Simulation summary

[WC] rhombohedral ordered Cd0.8Zn0.2Se0.2Te0.8 [R3m]: CBM effective mass = 0.06 mₑ
[hybrid DFT (HSE06)] rhombohedral Al4CdAs4S [R3m]: CBM effective mass = 0.34 mₑ
[DFT (r2SCAN)] Ag2RaSiS4 [I-42m]: CBM effective mass = 0.24 mₑ
[DFT (PBEsol)] trigonal Ta3NaLi2O9 [P-3m1]: CBM effective mass = 0.42 mₑ
[rev-vdW-DF2] monoclinic P2S [P21/m]: CBM effective mass = 0.33 mₑ
[HISS] orthorhombic VLi3Se2Te2 [Cmm2]: CBM effective mass = 2.03 mₑ
[mBEEF] Sr4BaS5 [I4/mmm]: CBM effective mass = 0.48 mₑ
[PBEsol+SOC] tetragonal SnRaLiNaSe4 [I-4]: CBM effective mass = 0.23 mₑ
[DFT (PBEsol)] monoclinic ordered Cs1.5Rb0.5AuBi [Pm]: CBM effective mass = 0.22 mₑ
[DFT (PBEsol)] cubic AlVO4 (aluminum vanadate) [F-43m]: CBM effective mass = 3.26 mₑ
[rMS-RPBEl] rhombohedral ordered Cd0.75Mg0.25S0.5Te0.5 [R3m]: CBM effective mass = 0.13 mₑ
[HLE17] orthorhombic Al4NP2As [Pmm2]: CBM effective mass = 0.27 mₑ
[r2SCAN+D3(BJ)-ATM] trigonal IrCsO2 [P-3m1]: CBM effective mass = 0.50 mₑ
[vdW-DF-cx] rhombohedral Bi2AuK4Rb [R-3m]: CBM effective mass = 0.14 mₑ
[r2SCAN+D3(BJ)] Sr3Sc2Li2O5Se2 [I4/mmm]: CBM effective mass = 0.48 mₑ
[hybrid DFT (HSE06)] Ca5SSe4 [Immm] (remark: doubtful): CBM effective mass = 0.38 mₑ